DFT results

Crystal & System & Functional & Remark & Result \\
\hline
Hf₀.₅Zr₀.₅O₂ (Pca2₁) & (011) thin film under -1% biaxial strain, one quasirandom Hf₁₆Zr₁₆O₆₄ supercell & r²SCAN & not checked against measurements & average clamped static dielectric constant 22.9; static relative permittivity εr along the film normal at constant strain 24.7; mean high-frequency relative permittivity 4.88; static relative permittivity εr along the long axis a at constant strain 19.8; εb at fixed strain (static) 25.1; static dielectric constant parallel to the polarization axis c at constant strain 23.7 \\
ZrO₂ in the tetragonal P42/nmc phase with 6.25% titanium substitution on the cation sublattice & on a (111) polar-phase template at 0% epitaxial strain, in its own energetically favored orientation, one Zr₃₀Ti₂O₆₄ quasirandom configuration & r2SCAN+rVV10 & this method missed its lab check & average clamped static dielectric constant 50.3; static ε^S33 in the film frame, fourfold axis at ~55° to the film normal 38.0; lowest principal low-frequency permittivity at constant strain, electronic plus ionic 18.7; intermediate principal value of the clamped static dielectric tensor 45.7; highest principal static k value at fixed strain 86.3 \\